{"formula": "Cu2MgO4Pt", "sg": "P2/m", "xc": "r2SCAN+U", "shear modulus [GPa]": 47, "Young's modulus [GPa]": 128}
{"formula": "B5BeTi3", "sg": "Cmcm", "xc": "r2SCAN", "shear modulus [GPa]": 241, "Young's modulus [GPa]": 539}